DFT results

DFT-LDA predicts that a Nb2Ni(100) slab in I4/mcm (12.3 Å film) (remark: doubtful: it includes the strain energy of another functional's geometry) has a surface formation energy of 2.81 J/m2.

r2SCAN+SOC gives Pt5Al in C2/m an electronic DOS in a window of about ±0.4 eV centered on the Fermi energy of 0.714 states/eV per atom.

r²SCAN gives a neutral Co-site vacancy (next to 3 Al and 9 Co) in Co5Al in P-62m (36-atom cell) an electronic DOS in a window of about ±0.4 eV centered on the Fermi energy of 0.827 states/eV per atom, a degree of spin polarisation around E_F of -61.57 % and a largest on-site spin moment of 1.859 μ_B.

GGA-PBEsol predicts that a film, in (100) orientation, of SrMg2Ag4 (about 11 Å thick (on the ordered crystal's own axes), with Pd for the outermost Ag) has a mean nearest-neighbor separation of 2.764 Å, a thickness d from the bottommost to the topmost atom of 9.370 Å and a shortest interatomic distance between a substituted site and the remainder of the film of 2.588 Å.

optB88-vdW gives a neutral Hf-site vacancy (site 2 of 3) in Hf5TiC2N4 in P-3m1 (36-atom cell) an electronic DOS in a window of about ±0.4 eV centered on the Fermi energy of 0.197 states/eV per atom.

PBEsol+D3(BJ) predicts that PbCdBr2I2 in C2/m has a computed smallest direct gap of 2.816 eV.

LAK gives a neutral Se-on-S antisite (next to 2 Cd and 2 Mg) in MgCdSSe in Cm (36-atom cell, from the pure elements) (remark: doubtful: it includes the strain energy of another functional's geometry) a defect formation enthalpy ΔH_f of 0.45 eV.

HSE gives the (100) surface of RhAg2Zn5 in I4/mmm (3.9 Å film) (remark: doubtful) an electronic DOS in a window of about ±0.2 eV centered on the Fermi energy of 0.243 states/eV per atom.

vdW-DF-C09 predicts that the (001) surface of LaNiAu2 in Cmcm (3.7 Å film) has an electronic DOS in a window of about ±0.2 eV centered on the Fermi energy of 0.783 states/eV per atom.

GGA-PBEsol predicts that the (010) surface of CdGa4Bi4S in R3m (6.6 Å film) has an E_vac − E_CBM of 4.22 eV.

GGA-PBEsol predicts that the (100) surface of Co2PtNi4 in Imm2 (5.1 Å film) has a mean nearest-neighbor separation of 2.388 Å, a distance between the top and bottom atomic planes of the slab of 3.821 Å and a minimum distance between any two atoms of 2.352 Å.

HSE gives LaNiCuGa in R3m an electronic DOS in a window of about ±0.2 eV centered on the Fermi energy of 0.540 states/eV per atom and an average band velocity magnitude at E_F of 5.032 10⁵ m/s.

HSE predicts that the (11-20) surface of Y2CF2 in P-3m1 (7.3 Å film) has a surface formation energy of 1.47 J/m2.

HSE12s gives an IrRh2Co4(100) slab in C2/m (8.5 Å film) a computed band gap of 0.00 eV.

r²SCAN gives the (001) surface of NaAsS2 in C2/c (5.5 Å film) a surface formation energy of 0.13 J/m2.

r2SCAN+SOC predicts that a Ta4Pt5Zn(101) slab in P4/mmm (5.6 Å film) has a workfunction of 4.55 eV.